Q: What does DFT (r2SCAN) give for the (001) face of samsonite (Ag<sub>4</sub>MnSb<sub>2</sub>S<sub>6</sub>) (S-terminated, with Sb beneath, from the bulk band edges)?
A: The electron affinity is 4.0 eV.

Q: What does r²SCAN+rVV10 give for the Ag<sub>3</sub>TaTe<sub>2</sub>Se<sub>2</sub> (001) surface in Cmm2, no. 35 (terminated by half a layer of Ag, with 2 Se beneath, from the bulk band edges)?
A: The electron affinity is 2.8 eV.